{"formula": "RuCoNiAl3 intermetallic", "sg": "P3m1", "case": "Pd atom occupying a Ru lattice site, 25% Pd", "xc": "DFT-PBE", "lattice constant a [Å]": 4.141, "lattice constant c [Å]": 5.075, "mean distance from the doped site to its 8 nearest neighbours [Å]": 2.572, "change in volume per atom [%]": 0.817}
{"formula": "Cs2TeSe4", "sg": "C2/m", "xc": "DFT-PBEsol", "remark": "doubtful", "mean electronic relative permittivity": 7.956, "long-wavelength refractive index (mean over directions)": 2.821}
{"formula": "Hf3C2N", "sg": "I4/mmm", "xc": "DFT-PBEsol", "density of states within about 0.2 eV of the Fermi level [states/eV per atom]": 0.196}
{"formula": "Zn5SSe2Te2", "sg": "R3m", "case": "(11-20) surface, 8.3 Å film", "xc": "DFT (LDA)", "electron affinity [eV]": 3.95}